Simulation summary

Task: estimate the LDA result for C substituting for S (4-fold site) in Mo3S4 (space group R-3) (1 in 16) (remark: doubtful: it includes the strain energy of another functional's geometry).
Answer: ΔE_sub 3.7 eV

Q: What does optB88-vdW give for the La(Ta) defect in TaBiBa2O6 (space group R-3) (1 in 4) (remark: doubtful: it includes the strain energy of another functional's geometry)?
A: The ΔE_sub is 3.5 eV.

Task: estimate the r2SCAN+SOC result for the Pd(Au) defect in AuPt6W (space group P4/mmm) (1 in 4) (remark: doubtful: it includes the strain energy of another functional's geometry).
Answer: ΔE_sub -0.2 eV

Task: estimate the PBEsol result for the Cu(Hf) defect in rock-salt hafnium(III) nitride (space group Fm-3m) (1 in 27) (remark: doubtful).
Answer: ΔE_sub 3.9 eV

Q: What does BEEF-vdW give for Cu substituting for Pd (site 3 of 4) in Pd20Te7 (space group R-3) (1 in 20) (remark: doubtful: it includes the strain energy of another functional's geometry)?
A: The ΔE_sub is 0.5 eV.

Task: estimate the PBEsol result for the Ni(Fe) defect in Al2Fe3Ge (space group P6_3/mmc) (1 in 18).
Answer: ΔE_sub -0.3 eV

Q: What does optPBE-vdW give for the Ag(Pd) defect in SnNi2Pd (space group P4/mmm) (1 in 8) (remark: doubtful: it includes the strain energy of another functional's geometry)?
A: The ΔE_sub is 0.9 eV.

Task: estimate the r²SCAN result for Rh substituting for Si in beta-MoSi2 (space group P6222) (1 in 18).
Answer: ΔE_sub 1.0 eV

Task: estimate the r²SCAN result for the Ca(La) defect (17-fold site) in Zn9Ru2La3 (space group C2/m) (1 in 6).
Answer: ΔE_sub 0.6 eV

Task: estimate the r²SCAN result for the N(O) defect (next to 1 Mo, 1 Ti and 1 V) in MoTiV2O8 (space group Immm) (1 in 24).
Answer: ΔE_sub 3.0 eV

Q: What does MACE-MPA-0 (machine-learned potential) give for Nb substituting for Ta in Ta4CuTe4Se4 (space group I-4m2) (1 in 8)?
A: The ΔE_sub is -0.2 eV.

Q: What does r²SCAN give for the Y(Ca) defect (site 3 of 5) in Ca11Sr (space group P4/mmm) (1 in 22)?
A: The ΔE_sub is 0.5 eV.

Q: What does r2SCAN+SOC give for Mo substituting for Ta in TiTa2W3 (space group P4/mmm) (1 in 8)?
A: The ΔE_sub is -0.1 eV.

Task: estimate the HSE06 result for the Sn(Ir) defect in IrCa4O6 (space group R-3c) (1 in 4) (remark: doubtful: it includes the strain energy of another functional's geometry).
Answer: ΔE_sub -2.3 eV

Q: What does PET-OMat-S (machine-learned potential) give for the Ge(Pb) defect (site 4 of 4) in SnPb4S3Se2 (space group Imm2) (1 in 12)?
A: The ΔE_sub is 0.8 eV.

Q: What does PBEsol give for the Cu(Si) defect in zinc orthosilicate-V (1 in 4)?
A: The ΔE_sub is 8.5 eV.

Task: estimate the r²SCAN result for Pt substituting for Ir (site 1 of 3) in Ir5Al (space group Cmmm) (1 in 30).
Answer: ΔE_sub -0.2 eV

Task: estimate the r²SCAN result for Se substituting for S (site 4 of 6) in CdS (space group Cm) (1 in 24).
Answer: ΔE_sub 0.2 eV

Q: What does HSE06 give for In substituting for Al (site 2 of 2) in NbPt12Al3 (space group P4/mmm) (1 in 6)?
A: The ΔE_sub is 1.3 eV.

Q: What does r²SCAN give for the Sb(P) defect in beta′-lithium nickel phosphate (1 in 6) (remark: doubtful: two programs disagree under PBEsol)?
A: The ΔE_sub is 5.5 eV.

Q: What does PET-OMAD-S (machine-learned potential) give for the P(Bi) defect in Bi2CaLi2Na2 (space group R-3m) (1 in 8)?
A: The ΔE_sub is 0.0 eV.

Task: estimate the MS1 result for Ag substituting for Rh in LaRhSn2 (space group R-3m) (1 in 8) (remark: doubtful: it includes the strain energy of another functional's geometry).
Answer: ΔE_sub 0.8 eV

Q: What does HSE06 give for the Ba(Sr) defect in NbVSr2O6 (space group C2/m) (1 in 6) (remark: doubtful: it includes the strain energy of another functional's geometry)?
A: The ΔE_sub is 0.1 eV.

Task: estimate the PBEsol result for Al substituting for Ni in TiNiAg (space group I4mm) (1 in 9).
Answer: ΔE_sub 0.4 eV